When a neutral Sc vacancy in ScInN2 in R-3m (under +2% of biaxial strain in the (0001) plane ({111} on the underlying cubic axes), 28-atom cell) is calculated with DFT (PBE) (remark: doubtful: the moment doesn't fit the electron count, so bands are partly filled on this k-mesh), the net spin magnetization integrated over the cell is 0.846 Bohr magnetons and the largest on-site spin moment is 0.071 Bohr magnetons.
When the (110) hafnium silicate surface in No. 141 (slab thickness = 9.4 Å) is calculated with AM05, the IP is 7.82 eV.
We ran DFT (PBEsol) on the (111) Mo3 Ni1 surface in No. 221 (slab thickness = 8.8 Å) and found that its surface energy γ is 2.92 J/m^2.
When Ge4 Pb3 Sn1 in No. 121 is calculated with PET-OMAD-S (machine-learned potential), the C44 is 20.69 GPa, the maximum zone-centre vibrational frequency of the computational cell is 204.0 cm^-1, the ν (Hill average) is 0.344, the aggregate compressional wave velocity VP is 3.029 km/s, the polycrystalline transverse sound velocity is 1.476 km/s and the θD from elastic constants is 157.3 K.
When the Ge_Si defect (next to 3 Ni and 6 Pd) in Ni1 Pd1 Si1 in No. 189 (doped with 16.7% germanium) is calculated with DFT (r2SCAN), the average DOS within approximately ±0.4 eV of the Fermi level is 0.263 states/eV per atom.
We ran MS2 on Ga5AlSiAs5 in R3 (far pair) and found that its computed energy separation between the highest filled and lowest empty states is 0.000 eV.
When the (100) ordered AlP0.4As0.6 surface in No. 119 (slab thickness = 7.9 Å) is calculated with DFT (PBEsol), the IP is 5.49 eV.
When NbP in I41md is calculated with PET-OMAD-S (machine-learned potential), the volume per atom is 15.6 A^3/atom.
We ran DFT (PBEsol) on the neutral V_Si defect (site 3 of 3) in ordered Sn0.4Si0.6C in No. 160 (30 atoms per supercell, pure elements as reference) and found that its formation energy E_f is 7.06 eV.
When a thin film exposing the (100) face of nickel monosilicide (around 8 angstroms thick, outermost silicon swapped out for germanium) is calculated with DFT (PBEsol), the vacuum work function is 4.75 eV.
When a 2D form of alpha-tin monoxide (3-layer) is calculated with DFT-LDA, the cleavage energy is 0.57 J/m^2.
We ran DFT (PBEsol) on C3 Nb2 Si2 Ta3 in No. 44 and found that its average DOS within approximately ±0.4 eV of the Fermi level is 0.493 states/eV per atom.
We ran DFT-LDA on the (110) sodium sulfide surface in No. 225 (slab thickness = 20.3 Å) and found that its IP is 4.84 eV.
We ran PBE+D3(BJ) on the neutral V_Bi defect (site 2 of 3) in Bi1 Sb1 Te2 in No. 156 (supercell size: 36 atoms) and found that its computed width of the largest electronic gap close to EF is 0.220 eV and its computed energy separation between the highest filled and lowest empty states is 0.000 eV.
When the (010) Mg1 O3 Zn2 surface in No. 44 (slab thickness = 4.9 Å) is calculated with hybrid DFT (HSE06), the IP is 6.81 eV.
We ran DFT (PBE) on the neutral V_C defect in C1 Ge1 Sn2 in No. 115 (supercell size: 32 atoms) and found that its average DOS within approximately ±0.4 eV of the Fermi level is 0.301 states/eV per atom.